Simulation summary

Q: What does r2SCAN give for Y$_{3}$HfAl$_{8}$ (space group P3m1, no. 156)?
A: The intensity reflection coefficient at 450 nm is 56 %, the intensity reflection coefficient at 550 nm is 58 %, the intensity reflection coefficient at 633 nm is 57 % and the intensity reflection coefficient at 650 nm is 56 %.

Q: What does r2SCAN give for LaScSi$_{4}$ (space group Pbam, no. 55)?
A: The intensity reflection coefficient at 450 nm is 54 %, the intensity reflection coefficient at 550 nm is 61 %, the intensity reflection coefficient at 633 nm is 62 % and the intensity reflection coefficient at 650 nm is 62 %.

Q: What does r2SCAN give for Sr$_{4}$Pd$_{3}$Ge (space group Pmm2, no. 25)?
A: The intensity reflection coefficient at 450 nm is 37 %, the intensity reflection coefficient at 550 nm is 48 %, the intensity reflection coefficient at 633 nm is 47 % and the intensity reflection coefficient at 650 nm is 46 %.

Q: What does r2SCAN give for Zr$_{2}$TiNi$_{2}$ (space group Immm, no. 71)?
A: The intensity reflection coefficient at 450 nm is 52 %, the intensity reflection coefficient at 550 nm is 56 %, the intensity reflection coefficient at 633 nm is 64 % and the intensity reflection coefficient at 650 nm is 64 %.

Task: estimate the r2SCAN result for Ca$_{2}$AgGe$_{2}$ (space group P4/mbm, no. 127).
Answer: intensity reflection coefficient at 450 nm 40 %, intensity reflection coefficient at 550 nm 43 %, intensity reflection coefficient at 633 nm 51 % and intensity reflection coefficient at 650 nm 50 %

Task: estimate the r2SCAN result for SrRh2 (space group P63/mmc).
Answer: intensity reflection coefficient at 450 nm 55 %, intensity reflection coefficient at 550 nm 57 %, intensity reflection coefficient at 633 nm 60 % and intensity reflection coefficient at 650 nm 61 %

Task: estimate the r2SCAN result for SrCu$_{2}$AlSe$_{4}$ (space group I-42m, no. 121).
Answer: intensity reflection coefficient at 450 nm 25 %, intensity reflection coefficient at 550 nm 18 %, intensity reflection coefficient at 633 nm 21 % and intensity reflection coefficient at 650 nm 20 %

Task: estimate the r2SCAN result for LaNi4Sn12 (space group Im-3).
Answer: intensity reflection coefficient at 450 nm 68 %, intensity reflection coefficient at 550 nm 66 %, intensity reflection coefficient at 633 nm 65 % and intensity reflection coefficient at 650 nm 65 %

Task: estimate the r2SCAN result for SrLaAu$_{2}$ (space group P4/mmm, no. 123).
Answer: intensity reflection coefficient at 450 nm 26 %, intensity reflection coefficient at 550 nm 67 %, intensity reflection coefficient at 633 nm 68 % and intensity reflection coefficient at 650 nm 68 %

Task: estimate the r2SCAN result for YZnSn2 (space group P4/nmm).
Answer: intensity reflection coefficient at 450 nm 60 %, intensity reflection coefficient at 550 nm 56 %, intensity reflection coefficient at 633 nm 54 % and intensity reflection coefficient at 650 nm 53 %

Task: estimate the r2SCAN result for Sr$_{2}$Au$_{5}$Al$_{3}$ (space group Ibam, no. 72).
Answer: intensity reflection coefficient at 450 nm 65 %, intensity reflection coefficient at 550 nm 70 %, intensity reflection coefficient at 633 nm 72 % and intensity reflection coefficient at 650 nm 71 %

Q: What does r2SCAN give for Ta$_{2}$Nb$_{5}$Ir (space group I4/mmm, no. 139)?
A: The intensity reflection coefficient at 450 nm is 59 %, the intensity reflection coefficient at 550 nm is 62 %, the intensity reflection coefficient at 633 nm is 64 % and the intensity reflection coefficient at 650 nm is 64 %.

Q: What does r2SCAN give for Ta$_{4}$NbIn (space group C2/m, no. 12)?
A: The intensity reflection coefficient at 450 nm is 53 %, the intensity reflection coefficient at 550 nm is 55 %, the intensity reflection coefficient at 633 nm is 58 % and the intensity reflection coefficient at 650 nm is 58 %.

Task: estimate the r2SCAN result for W$_{3}$Mo$_{4}$ (space group I4/mmm, no. 139).
Answer: intensity reflection coefficient at 450 nm 57 %, intensity reflection coefficient at 550 nm 57 %, intensity reflection coefficient at 633 nm 58 % and intensity reflection coefficient at 650 nm 58 %

Q: What does r2SCAN give for Mg6Ag5Ga (space group Cmmm)?
A: The intensity reflection coefficient at 450 nm is 83 %, the intensity reflection coefficient at 550 nm is 81 %, the intensity reflection coefficient at 633 nm is 80 % and the intensity reflection coefficient at 650 nm is 80 %.

Task: estimate the r2SCAN result for Dy$_{5}$S$_{7}$ (space group C2/m, no. 12).
Answer: intensity reflection coefficient at 450 nm 19 %, intensity reflection coefficient at 550 nm 15 %, intensity reflection coefficient at 633 nm 14 % and intensity reflection coefficient at 650 nm 14 %

Q: What does r2SCAN+U give for NaCu$_{3}$F$_{6}$ (space group Cmmm, no. 65)?
A: The intensity reflection coefficient at 450 nm is 5 %, the intensity reflection coefficient at 550 nm is 7 %, the intensity reflection coefficient at 633 nm is 6 % and the intensity reflection coefficient at 650 nm is 5 %.

Task: estimate the r2SCAN result for Mo2Fe3Co (space group P63/mmc).
Answer: intensity reflection coefficient at 450 nm 62 %, intensity reflection coefficient at 550 nm 61 %, intensity reflection coefficient at 633 nm 61 % and intensity reflection coefficient at 650 nm 61 %

Q: What does r2SCAN give for TaNb$_{14}$Ir (space group Cmmm, no. 65)?
A: The intensity reflection coefficient at 450 nm is 57 %, the intensity reflection coefficient at 550 nm is 60 %, the intensity reflection coefficient at 633 nm is 63 % and the intensity reflection coefficient at 650 nm is 64 %.

Q: What does r2SCAN give for LaMn$_{2}$Si$_{2}$ (space group I4/mmm, no. 139)?
A: The intensity reflection coefficient at 450 nm is 47 %, the intensity reflection coefficient at 550 nm is 52 %, the intensity reflection coefficient at 633 nm is 49 % and the intensity reflection coefficient at 650 nm is 48 %.

Q: What does r2SCAN give for Ca$_{4}$Au$_{3}$In (space group Pmm2, no. 25)?
A: The intensity reflection coefficient at 450 nm is 41 %, the intensity reflection coefficient at 550 nm is 55 %, the intensity reflection coefficient at 633 nm is 67 % and the intensity reflection coefficient at 650 nm is 69 %.

Task: estimate the r2SCAN result for Zr2Pd3Zn2 (space group C2/m).
Answer: intensity reflection coefficient at 450 nm 48 %, intensity reflection coefficient at 550 nm 49 %, intensity reflection coefficient at 633 nm 51 % and intensity reflection coefficient at 650 nm 52 %

Task: estimate the r2SCAN result for TaRuRhAl (space group F-43m, no. 216).
Answer: intensity reflection coefficient at 450 nm 45 %, intensity reflection coefficient at 550 nm 47 %, intensity reflection coefficient at 633 nm 46 % and intensity reflection coefficient at 650 nm 46 %

Q: What does r2SCAN give for ZrNiZn$_{2}$ (space group F-43m, no. 216)?
A: The intensity reflection coefficient at 450 nm is 45 %, the intensity reflection coefficient at 550 nm is 42 %, the intensity reflection coefficient at 633 nm is 51 % and the intensity reflection coefficient at 650 nm is 53 %.

Task: estimate the r2SCAN result for Ti$_{2}$TaIr (space group P4$_{2}$/mmc, no. 131).
Answer: intensity reflection coefficient at 450 nm 59 %, intensity reflection coefficient at 550 nm 65 %, intensity reflection coefficient at 633 nm 64 % and intensity reflection coefficient at 650 nm 63 %

Task: estimate the r2SCAN result for ScNiAl$_{4}$ (space group Pmma, no. 51).
Answer: intensity reflection coefficient at 450 nm 60 %, intensity reflection coefficient at 550 nm 62 %, intensity reflection coefficient at 633 nm 63 % and intensity reflection coefficient at 650 nm 63 %

Task: estimate the r2SCAN result for MgHfCu$_{2}$ (space group Fm-3m, no. 225).
Answer: intensity reflection coefficient at 450 nm 42 %, intensity reflection coefficient at 550 nm 38 %, intensity reflection coefficient at 633 nm 50 % and intensity reflection coefficient at 650 nm 54 %

Q: What does r2SCAN give for Ca$_{2}$Au$_{3}$Ge (space group Pmm2, no. 25)?
A: The intensity reflection coefficient at 450 nm is 51 %, the intensity reflection coefficient at 550 nm is 47 %, the intensity reflection coefficient at 633 nm is 50 % and the intensity reflection coefficient at 650 nm is 52 %.

Q: What does r2SCAN give for Sc3IrGa3Sn2 (space group P-62m)?
A: The intensity reflection coefficient at 450 nm is 56 %, the intensity reflection coefficient at 550 nm is 48 %, the intensity reflection coefficient at 633 nm is 51 % and the intensity reflection coefficient at 650 nm is 51 %.

Q: What does r2SCAN+rVV10 give for Al$_{3}$Te$_{4}$ (space group R-3m, no. 166)?
A: The intensity reflection coefficient at 450 nm is 39 %, the intensity reflection coefficient at 550 nm is 35 %, the intensity reflection coefficient at 633 nm is 28 % and the intensity reflection coefficient at 650 nm is 28 %.

Task: estimate the r2SCAN result for NbMn2Ga5 (space group I4/mmm).
Answer: intensity reflection coefficient at 450 nm 52 %, intensity reflection coefficient at 550 nm 53 %, intensity reflection coefficient at 633 nm 55 % and intensity reflection coefficient at 650 nm 56 %

Q: What does r2SCAN give for Nb$_{2}$Rh$_{3}$In (space group P4/mmm, no. 123)?
A: The intensity reflection coefficient at 450 nm is 55 %, the intensity reflection coefficient at 550 nm is 61 %, the intensity reflection coefficient at 633 nm is 61 % and the intensity reflection coefficient at 650 nm is 61 %.